Calculated properties

Q: What does RPBE//rev-vdW-DF2 give for SiH3CH3 adsorbed on Si-terminated NbSi2(10-12) precovered with 7.8 CH3 per nm² (1.53 nm² cell) (remark: the same calculation in rev-vdW-DF2 missed its lab check on clean surfaces; the surface itself rearranges; may include a further rebuilding of the surface)?
A: The surface binding energy of the adsorbate, E_b (negative if bound) is 0.11 eV.

Q: What does r2SCAN+rVV10 give for CH3COOH on the clean Ni(100) surface (molecular adsorption, coverage 1.04 nm⁻²) (remark: this method missed its lab check)?
A: The adsorption energy, negative when adsorption is favourable is -1.32 eV.

Q: What does RPBE//rev-vdW-DF2 give for AlF3 on Al/Ru-terminated RuAl(110) (remark: the same calculation in rev-vdW-DF2 missed its lab check)?
A: The surface binding energy of the adsorbate, E_b (negative if bound) is -0.97 eV and the formation energy with Al(s), HF(g) and H2(g) as reference states is -4.48 eV.

Task: estimate the rev-vdW-DF2//r2SCAN+rVV10 result for CO on AlN(0001) carrying F at a 3:4 ratio to the top Al atoms (molecular adsorption, coverage 1.00 nm⁻²) (remark: not checked against measurements; the slab has an unscreened polarization field; a bond of the surface opens).
Answer: adsorption energy, negative when adsorption is favourable -0.96 eV

Q: What does rev-vdW-DF2 give for HCOOH on Rh(111) at an initial Cp coverage of 1.3 nm⁻² (slab area 1.57 × 10⁻¹⁴ cm² per cell) (remark: this method missed its lab check on clean surfaces)?
A: The surface binding energy of the adsorbate, E_b (negative if bound) is -0.68 eV.

Task: estimate the HSE06-D3//r2SCAN+rVV10 result for Si2H6 adsorbed on bare wurtzite ZnO(10-10) (coverage 0.75 per nm², intact) (remark: not checked against measurements; at best metastable, as a reacted form is lower in r2SCAN+rVV10).
Answer: adsorption energy, negative when adsorption is favourable -0.91 eV

Q: What does r2SCAN+rVV10//rev-vdW-DF2 give for Cu(hfac)2 adsorbed on Al/Cu-terminated η2-CuAl(001) (axes b < c < a) (hfac: hexafluoroacetylacetonate) (remark: the same calculation in rev-vdW-DF2 missed its lab check)?
A: The surface binding energy of the adsorbate, E_b (negative if bound) is -5.44 eV and the reaction energy of formation from solid copper and the gases H2O, CH4, HF and H2 is 16.47 eV.

Task: estimate the r2SCAN+rVV10//rev-vdW-DF2 result for Ru(PF3)5 adsorbed on Ru(0001) with a precoverage of 1.9 PF3 nm⁻² (slab area 1.59 × 10⁻¹⁴ cm² per cell) (remark: the same calculation in rev-vdW-DF2 missed its lab check on clean surfaces).
Answer: surface binding energy of the adsorbate, E_b (negative if bound) -0.93 eV and ΔE_ads relative to the clean surface (positive = weaker adsorption) -0.15 eV

Task: estimate the r2SCAN+rVV10 result for ZrCp(NMe2)3 adsorbed on Si0.5Ge0.5(100), with OH on each dimer's Si and H on its Ge, on alternate sides of the row (molecular adsorption, coverage 0.82 nm⁻²) (remark: not checked against measurements; one random arrangement of the alloy; at best metastable, as a reacted form is lower in r2SCAN+rVV10).
Answer: adsorption energy, negative when adsorption is favourable -1.07 eV

Task: estimate the r2SCAN+rVV10//rev-vdW-DF2 result for SiI3OCH3 adsorbed on Si-terminated ZrSi2(021) (axes c < a < b) (remark: the same calculation in rev-vdW-DF2 missed its lab check).
Answer: surface binding energy of the adsorbate, E_b (negative if bound) -0.81 eV and formation energy w.r.t. CH4(g), H2O(g), SiH4(g), HI(g) and H2(g) -2.60 eV

Q: What does r2SCAN+rVV10//rev-vdW-DF2 give for atomic F adsorbed on Al-terminated D023-ZrAl3(110) (remark: the same calculation in rev-vdW-DF2 missed its lab check)?
A: The surface binding energy of the adsorbate, E_b (negative if bound) is -5.68 eV and the formation energy ΔE_f with respect to gaseous HF and H2 is -2.01 eV.

Task: estimate the RPBE//rev-vdW-DF2 result for AlI3 adsorbed on the mixed aluminum/scandium-terminated (111) face of Al3Sc already covered with 8.6 chlorine atoms per square nanometer (slab area 1.16 × 10⁻¹⁴ cm² per cell) (remark: the same calculation in rev-vdW-DF2 missed its lab check on clean surfaces).
Answer: surface binding energy of the adsorbate, E_b (negative if bound) 0.65 eV

Q: What does rev-vdW-DF2//r2SCAN+rVV10 give for SiMe3Cl adsorbed on GaN(0001), with three F for every four top Ga atoms (molecular adsorption, coverage 0.95 nm⁻²) (remark: not checked against measurements; the slab has an unscreened polarization field; at best metastable, as a reacted form is lower in r2SCAN+rVV10; a bond of the surface opens)?
A: The adsorption energy, negative when adsorption is favourable is -1.06 eV.

Q: What does ωB97M-V//r2SCAN+rVV10 give for B2H6 adsorbed on fluorinated bixbyite Y2O3(111) with 3.1 bridging F per nm² (molecular adsorption, coverage 0.52 nm⁻²) (remark: not checked against measurements; at best metastable, as a reacted form is lower in r2SCAN+rVV10)?
A: The adsorption energy, negative when adsorption is favourable is -0.52 eV.

Q: What does RPBE//rev-vdW-DF2 give for SiH2I2 on Si-terminated TaSi2(10-12) with 15.7 F atoms per nm² preadsorbed (slab area 1.53 × 10⁻¹⁴ cm² per cell) (remark: the same calculation in rev-vdW-DF2 missed its lab check on clean surfaces; the surface itself rearranges; it may split as it lands; the layer has a lower arrangement that the search missed; the search may have missed a lower arrangement of the layer; may include a further rebuilding of the surface)?
A: The surface binding energy of the adsorbate, E_b (negative if bound) is 0.24 eV.

Q: What does RPBE//rev-vdW-DF2 give for (CH3)3CNH2 adsorbed on Mo(110) precovered with 8.0 Cl per nm² (1.12 nm² cell) (remark: the same calculation in rev-vdW-DF2 missed its lab check on clean surfaces; the layer rearranges into a higher form than its reference, and a lower one may exist)?
A: The surface binding energy of the adsorbate, E_b (negative if bound) is 1.02 eV and the ΔE_ads relative to the clean surface (positive = weaker adsorption) is 1.38 eV.